First-principles data

Ba2 Bi1 O6 Pb1 (space group #12) by r2SCAN → formation energy per atom -1.96 eV/atom
ZnIn3N4 (space group P-43m) by G0W0@r²SCAN → band narrowing at EF from r2SCAN to G0W0 3 %, width of the occupied bands in r²SCAN-based single-shot GW 5.92 eV, quasiparticle renormalization factor Z at EF from G₀W₀ on top of r²SCAN 0.60
Al3 Cs3 O1 S1 Se4 (space group #14) by r2SCAN → formation energy per atom -1.61 eV/atom
As1 Bi1 O1 (space group #11) by Meep, on r²SCAN → 365 nm extinction ratio as a wire-grid polarizer 35.9 dB, wire-grid transmission for the passed polarisation at 365 nm 64 %
pyrochlore Gd2Zr2O7 by r2SCAN → maximum magnetic moment on an individual atom 6.86 Bohr magnetons, net magnetization 0.00 T, E(lowest non-FM order) − E(FM) -2 meV per magnetic atom
C14 P1 Si13 (space group #146) by r²SCAN, from the optical spectrum → plasma frequency of the conduction electrons 3.22 eV
H4 Li4 Rh1 (space group #87), spin-orbit: if heavy by anisotropic Eliashberg theory in r²SCAN → r2SCAN superconducting critical temperature from the anisotropic Eliashberg equations with any spin–orbit coupling (SOC) correction applied 0.1 K
Al1 Si1 Y1(10-12) surface (space group #194) by r2SCAN → surface formation energy 1.20 J/m²
C1 Si7 (space group #215) by Boltzmann transport at a constant relaxation time (r²SCAN's bands fitted to HSE06's, with spin-orbit coupling) → thermopower at 300 K for electron doping of 10²⁰ cm⁻³ within the constant scattering time approximation -37 μV K⁻¹, conductivity effective mass at a hole concentration of 10²⁰ cm⁻³ and 300 K 0.38 m₀, S (p-type, 10²⁰ cm⁻³, 300 K, constant τ) 129 μV K⁻¹, peak σS² along the most favorable axis relative to σS² along the least favorable axis at equal n-type doping (300 K) 1.0, best-to-worst-axis S²σ ratio at 300 K, at the hole concentration that maximizes the best-axis S²σ 1.0, complexity factor (n-type, 10²⁰ carriers/cm³, 300 K) 0.9
Zn2BeTe3 (space group Cmc21) by HSE06 → calculated direct gap Eg^dir 2.62 eV, mass density 5.44 g/cc, decomposition energy (negative if stable) 13 meV atom⁻¹
F2 O1 Se1 (space group #29) by HSE06 → calculated direct gap Eg^dir 5.54 eV, calculated band gap in the presence of spin-orbit coupling 5.53 eV
Y4Si3H4Br4F10 (space group P-1) by an independent-particle absorption spectrum (r²SCAN, shifted to HSE06's gap) → calculated absorption onset offset E_onset − Eg 0.12 eV, 589 nm birefringence 0.112, RI at 589 nm 1.78
Au2 Zn3(001) surface (space group #63) by r²SCAN+rVV10 → surface formation energy 1.07 J/m²
Cs3 Se4 V1 (space group #62) by HSE06 → calculated band-gap energy 2.40 eV
Cs2 Na1 O9 P3(11-20) surface (space group #146) by r2SCAN → surface formation energy 0.22 J/m²
chalcopyrite ZnGeN2, temperature: 300, mass of: N, mass: 7.0 by Boltzmann equation in r²SCAN, with N's mass set to 7 → coherence fraction κC/(κP + κC) at 300 K from r2SCAN BTE calculations with one element's mass modified 0.40 %, four-phonon contribution to the total scattering rate of heat-carrying phonons at 300 K with one element's mass modified (BTE, r2SCAN) 3.1 %, phonon mean free path at 50% cumulative lattice thermal conductivity at 300 K (BTE, r2SCAN, one element's mass changed) 340.9 nm, BTE-calculated LTC along the a axis at 300 K using r2SCAN with one element assigned a different mass 70.59 W/(m K), κl,b (300 K, BTE, r2SCAN, mass substitution on one element) 70.59 W/(m K), r²SCAN Boltzmann transport lattice thermal conductivity κ_lat along c at 300 K with an artificial mass for one element 81.12 W/(m K)
Bi2 Po5 (space group #166) by r²SCAN+D4 → calculated band-gap energy 0.00 eV
Ge1 Hf2 O8 Sn1 (space group #121) by r2SCAN → total magnetic moment per atom 0.00 μB/atom
As1 Au2 Sb1 Te2 (space group #14) by r2SCAN → formation energy per atom -0.10 eV/atom
In3 Ni2 Sc3 (space group #189) by r2SCAN → root-mean-square band velocity at EF 4.57 10⁵ m/s, plasma frequency along the a axis 2.89 eV, intraband plasma frequency for b-axis polarisation 2.89 eV, plasma frequency for light polarized along c 5.52 eV
Ca2VO4 (space group P21/c) by r²SCAN+U → mass density 3.50 g/cc, decomposition energy (negative if stable) 48 meV atom⁻¹
Ga2 Ge2 Ir2 Ru1 Zn1(013) surface (space group #34) by PBEsol (remark: may be polar) → surface formation energy 1.69 J/m²
Cs2 Pd1 Rb6 (space group #164) by r²SCAN+rVV10 → cell volume per atom 80.1 A^3/atom
C1 Nb1 Ru3 (space group #221) by r2SCAN → formation energy per atom -0.05 eV/atom